Within r2SCAN, tetragonal ZrPd2Au (space group I4/mmm) is found to have an E_form of -0.75 eV per atom.
α-quartz SiO2 with 2 extra O and 2 extra H (configuration 093488) was studied in PBEsol, where its net change in energy since the start equals 0.10 eV.
Within r2SCAN, the Pt2Mo-type MoNi2 (031) surface (ISPIN = 1) is found to have a workfunction of 4.80 eV.
Within PBE, the tetragonal CsRh4Pb4 (100) surface (space group I4/m) is found to have a surface energy of 0.43 J/m2.
Within r2SCAN, the tetragonal Pt2CuGa (111) surface (space group P4/mmm) is found to have a workfunction of 5.11 eV.
Within r2SCAN+rVV10, the (001) surface of Ta9Bi (space group Pmmn) is found to have a surface energy of 0.26 J/m2.
Within r2SCAN+rVV10, orthorhombic Cs2PdPt2S4 (space group Fddd) is found to have a ρ_calc of 6.30 g cm⁻³, a decomposition energy (negative if stable) of -5 meV per atom and an atomization energy per atom of 4.28 eV per atom.
Within PBEsol, MgO: MgO with 1 B, 1 C and 1 H added, and 1 O removed, in charge state +2, structure 2ca73c is found to have a net change in energy since the start of -2.22 eV.
rhombohedral Sn3Te4 (space group R-3m) was studied in r2SCAN+rVV10, where its ρ_calc equals 6.45 g cm⁻³, its decomposition energy (negative if stable) equals 0 meV per atom, its atomization energy per atom equals 3.13 eV per atom and its electronic density of states at the Fermi level N(E_F) equals 0.45 per eV per atom.
orthorhombic BaCaSi (space group Pnma) was studied in r2SCAN, where its E_form equals -0.54 eV per atom.
Within r2SCAN, K2GeF6 (space group P63mc) is found to have an E_form of -3.00 eV per atom. When K2GeF6 (P-3m1) is measured, the formation enthalpy is -2603 kJ/mol, or -2.998 eV/atom (298 K).
Within r2SCAN, the orthorhombic SrNiSi2 (111) surface (space group Cmcm) (ISPIN = 1) is found to have a surface energy of 1.07 J/m2.